Relaxed structures from a DFT study of atomic F adsorbed on Ru/Si-terminated CsCl-type RuSi(110) precovered with 14.4 Si per nm²

They can include metastable forms and reference structures, such as a clean host or a free molecule. Learned potentials proposed many of the starting structures, and made any amorphous part.

A slab (FRu32Si46), relaxed in rev-vdW-DF2 with the first 32 atoms held:
79
Lattice="10.1525 0 0 -3.3842 9.5719 0 0 0 25" pbc="T T F"
Ru 0.846 1.196 6
Si 3.384 1.196 6
Ru 5.922 1.196 6
Si 8.46 1.196 6
Si 0 3.59 6
Ru 2.538 3.59 6
Si 5.076 3.59 6
Ru 7.614 3.59 6
Ru -0.846 5.982 6
Si 1.692 5.982 6
Ru 4.23 5.982 6
Si 6.768 5.982 6
Si -1.692 8.375 6
Ru 0.846 8.375 6
Si 3.384 8.375 6
Ru 5.922 8.375 6
Si 0 0 8.072
Ru 2.538 0 8.072
Si 5.076 0 8.072
Ru 7.614 0 8.072
Ru -0.846 2.393 8.072
Si 1.692 2.393 8.072
Ru 4.23 2.393 8.072
Si 6.768 2.393 8.072
Si -1.692 4.786 8.072
Ru 0.846 4.786 8.072
Si 3.384 4.786 8.072
Ru 5.922 4.786 8.072
Ru -2.538 7.179 8.072
Si 0 7.179 8.072
Ru 2.538 7.179 8.072
Si 5.076 7.179 8.072
Si 3.416 1.232 10.134
Ru 2.537 3.585 10.126
Si 5.099 3.62 10.133
Ru 7.61 3.576 10.121
Ru 4.216 5.984 10.138
Si -1.675 8.404 10.141
Ru 0.837 8.368 10.123
Ru 5.934 8.368 10.123
Si 8.428 1.148 10.171
Ru 0.841 1.195 10.152
Ru 5.913 1.187 10.153
Si -0.022 3.542 10.166
Si 1.66 5.932 10.169
Ru -0.862 5.974 10.165
Si 6.788 6.007 10.158
Si 3.361 8.329 10.15
Si 0.019 0.04 12.213
Ru 2.639 0.133 12.201
Ru 9.142 2.259 12.219
Si 1.698 2.368 12.197
Si 6.712 2.452 12.186
Ru 4.292 2.551 12.21
Ru 0.773 4.598 12.22
Si -1.662 4.719 12.187
Si 3.416 4.82 12.202
Ru 6.019 4.932 12.178
Ru 2.387 7.044 12.21
Si 5.08 7.149 12.184
Si -0.046 7.226 12.155
Ru -2.484 7.347 12.244
Ru 4.164 9.379 12.192
Si 1.736 9.529 12.177
Si 7.466 5.793 14.209
Si 4.123 1.063 14.267
Si 6.422 0.273 14.408
Si -0.161 1.371 14.442
Si -0.375 4.977 14.447
Si 3.239 6.135 14.438
Si 0.977 6.9 14.414
Si 7.753 2.219 14.456
Si 1.283 3.296 14.502
Si 3.881 3.617 14.451
Si 4.586 8.087 14.47
Si 7.102 8.373 14.496
Si -0.642 8.719 14.483
Si 6.209 4.002 15.111
F 6.21 4.124 16.743

A slab (FRu32Si46), relaxed in rev-vdW-DF2 with the first 32 atoms held:
79
Lattice="10.1525 0 0 -3.3842 9.5719 0 0 0 25" pbc="T T F"
Ru 0.846 1.196 6
Si 3.384 1.196 6
Ru 5.922 1.196 6
Si 8.46 1.196 6
Si 0 3.59 6
Ru 2.538 3.59 6
Si 5.076 3.59 6
Ru 7.614 3.59 6
Ru -0.846 5.982 6
Si 1.692 5.982 6
Ru 4.23 5.982 6
Si 6.768 5.982 6
Si -1.692 8.375 6
Ru 0.846 8.375 6
Si 3.384 8.375 6
Ru 5.922 8.375 6
Si 0 0 8.072
Ru 2.538 0 8.072
Si 5.076 0 8.072
Ru 7.614 0 8.072
Ru -0.846 2.393 8.072
Si 1.692 2.393 8.072
Ru 4.23 2.393 8.072
Si 6.768 2.393 8.072
Si -1.692 4.786 8.072
Ru 0.846 4.786 8.072
Si 3.384 4.786 8.072
Ru 5.922 4.786 8.072
Ru -2.538 7.179 8.072
Si 0 7.179 8.072
Ru 2.538 7.179 8.072
Si 5.076 7.179 8.072
Si 3.408 1.23 10.124
Ru 2.538 3.592 10.146
Si 5.084 3.615 10.134
Ru 7.604 3.584 10.128
Ru -0.843 5.964 10.133
Si 6.803 6.016 10.13
Si -1.686 8.397 10.126
Ru 0.833 8.378 10.122
Ru 5.921 8.377 10.141
Si 8.443 1.145 10.18
Ru 0.842 1.194 10.152
Ru 5.914 1.189 10.158
Si -0.026 3.542 10.167
Si 1.674 5.935 10.161
Ru 4.237 5.979 10.159
Si 3.362 8.331 10.172
Si 6.729 2.432 12.123
Si -0.034 7.191 12.113
Ru 2.61 0.139 12.201
Ru 9.145 2.252 12.224
Si 1.702 2.377 12.169
Ru 4.295 2.531 12.246
Ru 0.744 4.616 12.224
Si -1.677 4.755 12.178
Si 3.411 4.816 12.243
Ru 6.016 4.923 12.216
Ru 2.365 7.046 12.202
Si 5.127 7.167 12.178
Ru -2.445 7.307 12.21
Ru 4.145 9.39 12.245
Si 1.711 9.534 12.174
Si 0.041 0.002 12.283
Si 3.905 0.866 14.257
Si 7.298 5.728 14.283
Si -0.958 8.394 14.271
Si 7.662 1.919 14.374
Si 1.045 3.148 14.437
Si 5.964 3.669 14.368
Si 0.912 6.794 14.382
Si 4.514 7.947 14.435
Si 6.244 0.045 14.467
Si -0.236 1.163 14.501
Si 3.573 3.331 14.533
Si -0.499 4.912 14.456
Si 3.164 5.997 14.463
Si 6.922 8.088 15.042
F 6.917 8.102 16.679

A slab (FRu32Si46), relaxed in rev-vdW-DF2 with the first 32 atoms held:
79
Lattice="10.1525 0 0 -3.3842 9.5719 0 0 0 25" pbc="T T F"
Ru 0.846 1.196 6
Si 3.384 1.196 6
Ru 5.922 1.196 6
Si 8.46 1.196 6
Si 0 3.59 6
Ru 2.538 3.59 6
Si 5.076 3.59 6
Ru 7.614 3.59 6
Ru -0.846 5.982 6
Si 1.692 5.982 6
Ru 4.23 5.982 6
Si 6.768 5.982 6
Si -1.692 8.375 6
Ru 0.846 8.375 6
Si 3.384 8.375 6
Ru 5.922 8.375 6
Si 0 0 8.072
Ru 2.538 0 8.072
Si 5.076 0 8.072
Ru 7.614 0 8.072
Ru -0.846 2.393 8.072
Si 1.692 2.393 8.072
Ru 4.23 2.393 8.072
Si 6.768 2.393 8.072
Si -1.692 4.786 8.072
Ru 0.846 4.786 8.072
Si 3.384 4.786 8.072
Ru 5.922 4.786 8.072
Ru -2.538 7.179 8.072
Si 0 7.179 8.072
Ru 2.538 7.179 8.072
Si 5.076 7.179 8.072
Ru 0.853 1.191 10.147
Si 3.401 1.218 10.127
Ru 5.907 1.202 10.126
Si 8.452 1.167 10.14
Ru 2.539 3.588 10.149
Si 5.079 3.612 10.132
Ru 7.604 3.6 10.119
Si -1.692 8.389 10.145
Ru 0.844 8.366 10.135
Ru 5.926 8.371 10.143
Si -0.014 3.554 10.169
Ru -0.851 5.977 10.16
Si 1.685 5.952 10.19
Ru 4.227 5.982 10.163
Si 6.78 6.015 10.154
Si 3.376 8.339 10.151
Si 6.742 2.433 12.089
Si -0.031 7.196 12.137
Si 1.705 9.544 12.128
Ru 2.589 0.083 12.209
Ru 9.168 2.279 12.186
Si 1.732 2.357 12.163
Ru 4.297 2.463 12.235
Ru 0.783 4.638 12.237
Si -1.671 4.729 12.176
Si 3.422 4.779 12.222
Ru 5.972 4.889 12.219
Ru -2.493 7.26 12.247
Ru 4.167 9.465 12.174
Si -3.367 9.555 12.236
Ru 2.423 7.095 12.258
Si 5.043 7.184 12.287
Si 4.023 0.776 14.294
Si 7.614 1.678 14.268
Si 5.967 3.511 14.34
Si 7.321 5.538 14.31
Si -0.835 8.377 14.348
Si 2.92 9.239 14.336
Si -0.269 1.085 14.438
Si 1.04 3.041 14.418
Si 3.206 5.881 14.411
Si 0.942 6.678 14.375
Si 3.577 3.233 14.522
Si -0.486 4.813 14.464
Si 6.925 7.987 14.516
Si 4.543 7.677 15.2
F 4.638 7.683 16.829

A slab (FRu32Si46), relaxed in rev-vdW-DF2 with the first 32 atoms held:
79
Lattice="10.1525 0 0 -3.3842 9.5719 0 0 0 25" pbc="T T F"
Ru 0.846 1.196 6
Si 3.384 1.196 6
Ru 5.922 1.196 6
Si 8.46 1.196 6
Si 0 3.59 6
Ru 2.538 3.59 6
Si 5.076 3.59 6
Ru 7.614 3.59 6
Ru -0.846 5.982 6
Si 1.692 5.982 6
Ru 4.23 5.982 6
Si 6.768 5.982 6
Si -1.692 8.375 6
Ru 0.846 8.375 6
Si 3.384 8.375 6
Ru 5.922 8.375 6
Si 0 0 8.072
Ru 2.538 0 8.072
Si 5.076 0 8.072
Ru 7.614 0 8.072
Ru -0.846 2.393 8.072
Si 1.692 2.393 8.072
Ru 4.23 2.393 8.072
Si 6.768 2.393 8.072
Si -1.692 4.786 8.072
Ru 0.846 4.786 8.072
Si 3.384 4.786 8.072
Ru 5.922 4.786 8.072
Ru -2.538 7.179 8.072
Si 0 7.179 8.072
Ru 2.538 7.179 8.072
Si 5.076 7.179 8.072
Si 8.437 1.144 10.135
Ru 0.861 1.2 10.137
Si 3.408 1.224 10.11
Si 5.076 3.612 10.123
Ru 7.594 3.602 10.12
Si 6.789 6.016 10.128
Si -1.679 8.401 10.134
Ru 0.842 8.374 10.131
Ru 5.908 1.196 10.152
Si -0.008 3.541 10.15
Ru 2.55 3.596 10.164
Si 1.675 5.937 10.174
Ru -0.867 5.997 10.17
Ru 4.247 5.985 10.168
Si 3.357 8.329 10.168
Ru 5.936 8.377 10.178
Si 6.75 2.401 12.086
Si -1.634 4.685 12.101
Si -0.045 7.218 12.123
Si 0.033 0.046 12.187
Ru 2.639 0.168 12.202
Ru 9.156 2.243 12.167
Si 1.701 2.38 12.187
Ru 0.752 4.611 12.242
Ru 6.054 4.959 12.245
Ru 2.37 7.046 12.228
Si 5.056 7.155 12.189
Si 1.707 9.546 12.175
Ru 4.342 2.569 12.292
Si 3.427 4.827 12.264
Ru 4.121 9.405 12.252
Ru -2.46 7.359 12.384
Si 7.404 5.614 14.175
Si 3.908 0.898 14.286
Si 7.648 1.856 14.334
Si 5.942 3.538 14.258
Si -0.219 1.355 14.408
Si 0.955 6.788 14.387
Si -0.846 8.438 14.35
Si 6.216 0.024 14.486
Si 1.145 3.24 14.467
Si -0.459 4.928 14.47
Si 3.22 5.995 14.496
Si 4.518 7.975 14.451
Si 6.916 8.54 14.511
Si 3.601 3.312 14.604
F 6.918 6.101 15.683
